Calculated properties

When Bi2SbAsSe3Te3 (Pm, #6) is calculated with DFT (LDA) (remark: doubtful: it includes the strain energy of another functional's geometry), the energy of mixing from Bi2Sb2Se3Te3 and Bi2As2Se3Te3 in the Pm structure is -7.169 meV/atom.